compound  space group  case  method  result
Al5CoCu3Ni  P4mm, no. 99  neutral Al-on-Co antisite, 40-site supercell  GGA-PBEsol  average DOS within approximately ±0.4 eV of the Fermi level 0.261 states/eV per atom; net μ_spin per cell 0.000 μB; max. atomic spin moment ms 0.000 μB
Ca2SnZn  P4/mmm, no. 123  -  r2SCAN meta-GGA  average DOS within approximately ±0.4 eV of the Fermi level 0.390 states/eV per atom
C3N3Nb2Zr4  C2/m, no. 12  neutral Nb monovacancy, 36-site supercell  BEEF-vdW  average DOS within approximately ±0.4 eV of the Fermi level 0.224 states/eV per atom
AgZn5  P-62m, no. 189  neutral Zn monovacancy (next to 2 Ag and 10 Zn), 36-site supercell  HSE06 hybrid DFT  average DOS within approximately ±0.4 eV of the Fermi level 0.171 states/eV per atom